Simulation summary

| crystal | symmetry | theory | result |
|---|---|---|---|
| GaLiS₂ | Pna2₁, No. 33 | the study of doping limits (r2SCAN, against HSE06's band edges) | n-type Fermi-level pinning position below the conduction band edge 0.81 eV; p-type dopability limit above the valence band edge 0.70 eV |
| La₅C₂I₉ | P1̄, No. 2 | the study of doping limits (r2SCAN+rVV10, against HSE06's band edges) | n-type Fermi-level pinning position below the conduction band edge -0.34 eV |